scalar-relativistic r2SCAN run on isolated system of one neutral manganese atom and one neutral xenon atom, lowest-lying state found, taken as positive with the positive pole at Xe finished: electric dipole moment at an internuclear distance of 2.2 Å = 3.90 D, electric dipole moment at an internuclear distance of 2.4 Å = 3.79 D, electric dipole moment at an internuclear distance of 2.6 Å = 3.47 D, electric dipole moment at an internuclear distance of 2.8 Å = 2.99 D, electric dipole moment at an internuclear distance of 3 Å = 2.45 D, electric dipole moment at an internuclear distance of 3.25 Å = 1.78 D
LAK ΔSCF on r2SCAN geometries run on amorphous InGaZnO4 (a-InGaZnO4), Ga atom (with a share of the trapped electrons; neighbours O at 1.84, 1.87 and 1.88 Å; nearest metal In at 2.63 Å; 5.1 Å from the defect) at interstitial H (charge -1; as a hydroxyl; nearest metals Zn at 2.3 Å, Ga at 2.3 Å, In at 2.6 Å, Ga at 2.7 Å and Ga at 3.2 Å) (remark: not checked against measurements; a learned potential made the glass; it may ionize in a larger cell; metals trap two of the electrons, and in HSE06 such forms are almost never as stable as charge +1; includes a lasting rearrangement of the glass; without the cell's charged background, about 0.2 eV higher per unit of positive charge) finished: Ga 2p XPS binding energy shift vs. the mean over Ga atoms in the defect-free film = -1.00 eV
r2SCAN+rVV10 run on m-HfO2 (space group P21/c) with substitutional La at 6.25% of cation sites and F at 3.12% of anion sites, fully relaxed, single Hf30La2O62F2 SQS finished: effective coordination number of F = 2.7, mean bond length at F sites = 2.211 angstrom
r2SCAN-D4//ωB97X-D3(BJ) run on gas-phase dissociative ionization e⁻ + NiCpF → NiF⁺ + Cp + 2 e⁻ (remark: not checked against measurements) finished: thermochemical reaction threshold ΔE(0 K) = 13.06 eV
GGA-PBEsol run on K6ZnBi5 in Pmmn, after r2SCAN structural relaxation, unit cell with a < c < b (remark: without dispersion, so weakly bound layers or chains may lie too far apart; its Fermi surface is small, so slight doping could change this greatly) finished: ballistic-limit conductance per cross-sectional area, current crossing the (001) plane = 0.00509 ×10¹⁵ S/m², ballistic-limit conductance per cross-sectional area, current crossing the (100) plane = 0.0935 ×10¹⁵ S/m², ballistic-limit conductance per cross-sectional area, current crossing the (010) plane = 0.00727 ×10¹⁵ S/m², ballistic-limit conductance per cross-sectional area, current crossing the (110) plane = 0.0880 ×10¹⁵ S/m², ballistic-limit conductance per cross-sectional area, current crossing the (101) plane = 0.0844 ×10¹⁵ S/m², ballistic-limit conductance per cross-sectional area, current crossing the (011) plane = 0.00654 ×10¹⁵ S/m²
rev-vdW-DF2 run on atomic I adsorbed on Si-terminated MnP-type RhSi(011) (axes b < a < c) finished: shortest I–Rh bond length between adsorbate and surface = 2.81 angstrom, shortest I–Si bond length between adsorbate and surface = 3.03 angstrom
RPBE on r2SCAN+rVV10 geometries run on single W atom on freestanding GaSe monolayer with one Se vacancy in the top Se layer (remark: the same calculation in r2SCAN+rVV10 missed its lab check) finished: binding energy at the global-minimum site with respect to the free atom, positive if bound = 5.66 eV, transition-state energy for penetration relative to the free atom = -0.76 eV, ΔE_min (ref. adatom on pristine sheet) = -5.05 eV, energy at the top of the pass-through path measured from the adatom state on the pristine monolayer = -0.15 eV
RPBE on rescaled r2SCAN geometries run on TiSi2 in Cmcm, freestanding nanowire (growth direction [001], diameter 0.55 nm), 6 atoms per unit cell, composition Ti2Si4 (remark: this method missed its lab check on elements' work functions) finished: electron work function = 4.43 eV
r2SCAN+rVV10 run on a single Mo adatom on one layer of pseudomorphic Ru on Ta(110) (remark: this method missed its lab check on metal adatoms; the adatom is metastable, as it's lower once it enters or rearranges the surface; the slab's magnetism may be an artefact; the clean slab's structure differs between functionals; the added element's arrangement is assumed) finished: E_ads (vs. isolated atom, negative = bound) = -5.226 eV
ωB97M-V//r2SCAN+rVV10 run on HBr adsorbed on bare α-Al2O3(0001), coverage 0.73 per nm², reacted: split into Br (on Al) and H (on O), 1 Br-H bond opened (remark: not checked against measurements) finished: adsorption energy of the reacted state relative to the gas-phase molecule (negative if exothermic) = -2.21 eV
r2SCAN+rVV10 run on one K atom on free-standing monolayer 1T-HfS2 with one S vacancy in the upper face, where it lands from above (remark: this method missed its lab check) finished: height above the mid-plane of the sheet = 3.25 angstrom
DD-RSH-CAM run on ZrSiO4 in I41/amd, Ti_Zr defect (remark: this charge state isn't settled) finished: distance between Ti and its nearest neighbor O in the +2 charge state = 1.88 angstrom, Δr(Ti) from the lattice site, q = +2 = 0.35 angstrom, distance between Ti and its nearest neighbor O in the 0 charge state = 2.05 angstrom, Δr(Ti) from the lattice site, q = 0 = 0.00 angstrom, distance between Ti and its nearest neighbor O in the -1 charge state = 2.15 angstrom, Δr(Ti) from the lattice site, q = -1 = 0.00 angstrom